First-principles data

hydroxylated monoclinic ZrO2(-111) surface (4.5 bridging OH/nm²), C atom (bonded to 3 H and C; one of 4 alike) of intact adsorbed Si(OEt)4, coverage 0.75 per nm²
functional: r2SCAN ΔSCF on r2SCAN+rVV10 geometries
remark: not checked against measurements; a bond of the surface opens
core-level C 1s binding-energy shift (relative to C bonded to 3 H and C in gaseous Si(OEt)4): -0.46 eV
initial-state part of the C 1s shift (relative to C bonded to 3 H and C in gaseous Si(OEt)4): 0.54 eV
final-state (screening) part of the C 1s shift (relative to C bonded to 3 H and C in gaseous Si(OEt)4): -1.00 eV

AlN(10-10) with coadsorbed NH2 and H, one on each first-layer Al and N atom, respectively, C atom (in C5H7O2, which has no bond to the surface; bonded to H and 2 C) of reacted acetylacetone (enol) (split into C5H7O2 (with no bond to the surface) and H (on N)), coverage 1.08 per nm²
functional: HSE06 ΔSCF on r2SCAN+rVV10 geometries
remark: not checked against measurements; other products may be lower
core-level C 1s binding-energy shift (relative to C bonded to H and 2 C in gaseous Hacac): -2.14 eV